Computed values

Ni4Si3Ge (Pm), -3.6% biaxial strain in the (010) plane, other dimensions held / DFT (PBE) (remark: doubtful) / E$_{strained}$ − E$_{unstrained}$ 35.94 meV per atom
MoW$_{2}$O$_{9}$ (No. 164), under uniaxial strain of +1.6% in the [0001] direction, other dimensions fixed / CHGNet 0.3.0 (machine-learned potential) / E$_{strained}$ − E$_{unstrained}$ 2.985 meV per atom / uniaxial stress (+ tensile, − compressive) 4.147 GPa
Sb$_{2}$Se$_{3}$ (antimony triselenide) (No. 62), under biaxial strain of -1.5% in the (100) plane / PET-MAD-S 1.6+D3(BJ) (machine-learned potential) / E$_{strained}$ − E$_{unstrained}$ 2.397 meV per atom / mean in-plane stress (negative in compression) -0.916 GPa
MoTiN$_{2}$O$_{2}$ (No. 12), under biaxial strain of +0.5% in the (010) plane / DFT (PBEsol) / E$_{strained}$ − E$_{unstrained}$ 0.605 meV per atom / mean in-plane stress (negative in compression) 1.802 GPa
ordered Sc$_{0.25}$Ga$_{0.25}$Al$_{0.5}$N (No. 111), +1.5% [001]/[100] shear strain / DFT (PBEsol) / E$_{strained}$ − E$_{unstrained}$ 0.892 meV per atom / shear stress τ 1.647 GPa
AuSbTe$_{2}$ (No. 160), under biaxial strain of -0.5% in the (0001) plane / DFT (PBE) (remark: doubtful) / E$_{strained}$ − E$_{unstrained}$ 0.113 meV per atom
TaFeO$_{2}$Se$_{2}$ (No. 10), -1.5% [001] uniaxial strain / PET-OMat-S (machine-learned potential) / E$_{strained}$ − E$_{unstrained}$ 1.404 meV per atom / uniaxial stress (+ tensile, − compressive) -1.550 GPa
GaAlSb2 (R3m), -2.4% biaxial strain in the (0001) plane / PET-OMAD-S (machine-learned potential) / E$_{strained}$ − E$_{unstrained}$ 11.74 meV per atom / mean in-plane stress (negative in compression) -2.800 GPa
hcp magnesium metal (No. 194), +1.5% [11$\bar{2}$0] uniaxial strain / DFT-LDA (remark: doubtful) / E$_{strained}$ − E$_{unstrained}$ -0.390 meV per atom
Al$_{3}$YN$_{4}$ (No. 65), +3% biaxial (001) strain at constant perpendicular cell length / MACE-MPA-0+D3(BJ) (machine-learned potential) / E$_{strained}$ − E$_{unstrained}$ 29.79 meV per atom / mean in-plane stress (negative in compression) 14.95 GPa
hcp titanium, +1% biaxial (0001) strain at constant perpendicular cell length / MEAM (force field) / E$_{strained}$ − E$_{unstrained}$ 2.795 meV per atom / mean in-plane stress (negative in compression) 2.521 GPa
ordered SrHf$_{0.5}$Ti$_{0.5}$O$_{3}$ (No. 38), +1.5% [001]/[100] shear strain / DFT (PBE) / E$_{strained}$ − E$_{unstrained}$ 0.735 meV per atom / shear stress τ 1.172 GPa